bixbyite In<sub>2</sub>O<sub>3</sub>, zinc at the indium position, In site surrounded by 6 O atoms averaging 2.19 Å away, m<sub>tot</sub>(q = 0) = 1 μB, m<sub>tot</sub>(q = -1) = 0 μB, q = 0 not in its ground-state configuration by DD-r2SCAN (remark: the same atoms are lower as another defect; such barriers missed their lab check, and real ones can be far lower) -> classical thermal barrier for electron capture from the 1D configuration-coordinate model, starting charge state 0 0.12 eV, Marcus barrier for conduction-band electron capture by the 0 charge state 0.33 eV
cubic Y2O3 (Ia-3), Al on Y's site next to interstitial O, charge +1, spin 1/2, on the Y site with 6 O at a mean 2.28 Å, about C1 symmetry, nucleus: O with 3 Y at 2.25 to 2.34 Å and 1 O at 2.52 Å, with the most spin by HSE06 hybrid DFT (remark: this charge is never the stable one) -> isotropic hyperfine parameter a for ¹⁷O -43.2 MHz, uniaxial hyperfine constant b of the oxygen-17 nucleus (A∥ = a + 2b) -117 MHz, oxygen-17 quadrupole coupling constant (QCC) -13.8 MHz, η<sub>Q</sub> 0.06, site spin magnetisation (Voronoi-cell integration) 0.789 electrons, l = 0 projected spin population in the atom's PAW sphere 0.011 electrons
Al<sub>0.25</sub>Ga<sub>0.75</sub>N(0001)–Al<sub>2</sub>O<sub>3</sub> interface structure, Ga dangling bond (backed by three N) with added OH (charge 0; 0.3 Å into the amorphous Al2O3 from the interface at the Ga face (0001) of Al0.25Ga0.75N; nearest its centre are O at 0.6 Å, H at 1.1 Å and Ga at 1.4 Å) in a stack by PBEsol on HSE06 geometries (remark: atoms' shifts narrowly missed their lab check; one small model of the interface; the glass has partly ordered) -> initial-state Ga 2p binding energy shift due to the defect, for a single atom 1.4 Å from the defect centre 0.15 eV, initial-state N 1s binding energy shift due to the defect, for a single atom 2.5 Å from the defect centre 0.18 eV, initial-state Al 2p binding energy shift due to the defect, for a single atom 2.5 Å from the defect centre -0.08 eV, initial-state contribution to the defect-induced N 1s binding-energy shift ΔE<sub>B</sub> of an individual atom 2.7 Å from the defect center (algebraically lower of 2 distinct shifts at that distance) 0.06 eV, defect-induced N 1s core-level binding energy shift (initial-state approximation, single atom at 2.7 Å from the defect centre, higher-valued of 2 groups there) 0.17 eV, initial-state O 1s binding energy shift due to the defect, for a single atom 2.8 Å from the defect centre -0.31 eV
diffusion of the interstitial H in bulk fluorite CoSi2 by RPBE (remark: not checked against measurements) -> migration energy 0.21 eV
Q³ α-cristobalite SiO<sub>2</sub>(101) surface (4.9 SiOH nm⁻²), band of the Si-O stretch of OH bonded to Si (mixed with the motion of the slab's own bonds; the higher in wavenumber of 2 such; one mode per cell) at the reacting site after the step O-H* + SiH3(NiPr2) → O-SiH3* + HNiPr2, cell area 1.6 nm² by r2SCAN+rVV10 (remark: not checked against measurements; the product may have lower forms) -> infrared band strength per cell for out-of-plane polarisation 9.4 km/mol
amorphous gallium-zinc oxide (1:5 Ga:Zn), Zn atom (with a share of the trapped electrons; neighbours O at 2.01 and 2.04 Å; H at 1.77 Å; nearest metal Ga at 2.41 Å; 1.25 Å from the defect) at an O vacancy with one H 2.3 Å away (charge -1; as H on metal; the missing O was bonded to 1 Ga and 3 Zn; the metals nearest to the vacant site are Zn at 1.3 Å, Ga at 1.5 Å, Zn at 2.0 Å, Zn at 2.4 Å and Zn at 3.5 Å) by LAK on r2SCAN geometries (remark: such values missed their lab check; a learned potential made the glass; metals trap two of the electrons, and in HSE06 such forms are almost never as stable as charge +1) -> ⁶⁷Zn quadrupolar coupling constant C_Q -15.4 MHz, asymmetry parameter η of the electric field gradient tensor 0.41
wurtzite BeO, boron–boron defect pair (B<sub>Be</sub>–B<sub>Be</sub>), charge -2, C1 symmetry, local vibrational mode: the highest of 2, shared by the defect's B and B by r2SCAN meta-GGA (remark: its lab check passed, but had no case like this) -> wave number within the harmonic approximation 1429 cm⁻¹, harmonic vibrational wavenumber after ¹¹B → ¹⁰B substitution at both B sites of the defect 1491 cm⁻¹, harmonic LVM frequency with one ¹⁶O located 1.39 Å from the defect B replaced by ¹⁸O 1424 cm⁻¹
(01-12) GaF<sub>3</sub> with one additional GaF<sub>3</sub> unit, reaction Ga* + 3 F* + 3 Zn(C2H5)2(g) → Ga(C2H5)3(g) + 3 ZnF(C2H5)(g) at the added Ga atom (originally bonded to 6 F), 2.01 nm² surface cell by r2SCAN+rVV10 (remark: this method missed its lab check on which materials etch) -> overall reaction energy per atom removed 2.25 eV
amorphous gallium-zinc oxide (2:1 Ga:Zn), O atom (bonded to 2 Ga and 1 Zn; 3.09 Å from the defect) at an O vacancy (charge 0; the missing O was bonded to 2 Ga and 2 Zn; nearest metals Ga at 1.6 Å, Ga at 1.8 Å, Zn at 2.5 Å, Zn at 2.6 Å and Zn at 2.8 Å) by LAK on r2SCAN geometries (remark: such values missed their lab check; a learned potential made the glass) -> nuclear quadrupole coupling constant C_Q of ¹⁷O 5.39 MHz
fourth transition state in the aqueous cleavage of the Ge-N bond of GeF3-NHGe(OH)3 (a cluster model of the oxidised surface of a nitride of Ge) by HF2⁻, 3 further explicit waters, etchant at 1 mol/L, associative path; at this point: Ge-F forms and H transfer by B3LYP-D4/C-PCM -> germanium–nitrogen separation along the bond to the leaving group 1.979 Å, imaginary-mode frequency ν<sub>i</sub> (magnitude) 59 cm⁻¹, d(Ge–F) of the forming bond 2.984 Å, angle between the forming bond and the leaving-group bond 69 degrees
T-phase (P4mm) PbZr<sub>0.5</sub>Ti<sub>0.5</sub>O<sub>3</sub> (001) layer between two grounded Ir (001) contacts, 17 cation monolayers, terminated by (Zr,Ti)O<sub>2</sub> planes, ordered alloy, strained fcc Ir fitted to the film, sharp single-domain model by PBEsol on r2SCAN+rVV10 geometries (remark: the same calculation in HSE06 missed its lab check; carriers spilled into the film in r2SCAN+rVV10, so barriers and fields reflect a pinned band edge, not the interface) -> electron injection barrier at the electrode from which the polarization points away 0.93 eV, Φ<sub>n</sub> (P pointing toward the interface) -0.15 eV, hole SBH at the interface on the tail side of the polarization vector 1.49 eV, depth of the valence-band maximum below the electrode Fermi level (P toward the interface) 2.56 eV
SnO<sub>2</sub> (P4<sub>2</sub>/mnm), rutile type, shear system (010)[001], other stress components held at zero by DFT (PBEsol) (remark: not checked against measurements; another distortion may set in much earlier) -> engineering shear strain γ<sub>m</sub> corresponding to the stress maximum 42 %
a-InGaZnO<sub>4</sub> obtained at a quenching rate of 3 K ps⁻¹, Zn atom (bonded to 5 O at 1.92 to 2.17 Å), pristine, quenched model 6 by r2SCAN with semicore states (remark: such values missed their lab check; a learned potential made the glass; the sign means little, as η is near 1) -> ⁶⁷Zn quadrupolar coupling constant C_Q -14.9 MHz
reaction Ir(C2H4)2(acac)* → Ir(C2H4)(acac)* + C2H4* on Ir(111) precovered with 5.6 CO per nm², 1.61 nm² cell, acac: acetylacetonate by RPBE//rev-vdW-DF2 -> apparent activation energy relative to the gas-phase reactant 2.90 eV
α-AlF<sub>3</sub>(01-12) at the pentacoordinated surface site, ligand transfer F* + AlCl(CH3)2 → CH3* + AlFCl(CH3), which hands CH3 to a top Al atom (originally bonded to 5 F), 1.92 nm² surface cell by RPBE//r2SCAN+rVV10 (remark: not checked against measurements) -> energy of the most stable bound state found, relative to the separated reactants -0.52 eV, ΔE from the most strongly bound state found to the isolated products 1.46 eV
α-Al<sub>2</sub>O<sub>3</sub> (R-3c), nitrogen at the oxygen position, total magnetization (μB): 0 for q = +3, 1 for q = +2 by HSE06 hybrid DFT (remark: it has rearranged away from the named sites; a lower electronic state was found; such barriers missed their lab check, and real ones can be far lower) -> classical hole trapping barrier from configuration-coordinate potential energy curves, defect charge +2 before capture 0.52 eV